First-principles data

We ran BEEF-vdW on a Ta atom occupying a Nb lattice site in Ti-Nb-Mo compound TiNb2Mo3 (space group P4/mmm, no. 123) (1 in every 8 substituted) and found that its electronic density of states near the Fermi level (within about 0.4 eV) is 1.096 states/eV per atom.

We ran v2-sregTM on an Ag atom occupying a Mo lattice site in MoP2 (molybdenum phosphide) (space group Cmc21, no. 36) (x_Ag = 8.33%) and found that its electronic density of states near the Fermi level (within about 0.4 eV) is 0.232 states/eV per atom.